DFT results

Task: estimate the AM05 result for Rh3InGaS2 in R-3m.
Answer: ΔH<sub>f</sub> -0.49 eV per atom

Q: What does LDA give for a (010) slab of Zr<sub>2</sub>NiCu in P2<sub>1</sub>/m, No. 11 (film thickness 8.3 Å)?
A: The mean density of states in a window of roughly ±0.2 eV centred on E<sub>F</sub> is 1.035 states/eV per atom.

Task: estimate the vdW-DF2 result for chlorine substituting for fluorine in Cs<sub>2</sub>CaMnF<sub>6</sub> in Fm-3m, No. 225 (1-in-18 replacement).
Answer: cell spin magnetic moment 15 μB and largest on-site spin moment 4.557 μB

Task: estimate the r2SCAN+SOC result for neutral antisite tungsten on the tantalum sublattice in TaNb<sub>2</sub>WC<sub>3</sub> in R3m, No. 160 (28-atom simulation cell).
Answer: mean density of states in a window of roughly ±0.4 eV centred on E<sub>F</sub> 0.411 states/eV per atom